First-principles data

Within PBEsol, K2SrOsO6 (Fm-3m, no. 225) (remark: doubtful) is found to have a static dielectric constant of 21.4.

Within MACE-MPA-0 (machine-learned potential), ScCd3AlO6 (R3m, no. 160) (at p = 8 GPa) (remark: without LO-TO splitting) is found to have a highest zone-center phonon frequency of 671 cm-1.